DFT results

Crystal  Space group  Case  Theory  Result  lab value
trigonal Sc9Ga3O2  P-3m1, no. 164  Pb_Ga center (site 2 of 2), 1 of 6 replaced  GGA-PBEsol  energy of substitution 0.41 eV  -
tetragonal ordered Cd0.8Zn0.2Te (100) surface  I-4, no. 82  film 15.2 angstroms in thickness  HSE  calculated energy gap 1.61 eV  Cd0.8Zn0.2Te (alloy, F-43m): optical gap 1.57 eV (300 K, transmission cut-on energy, optical transmission)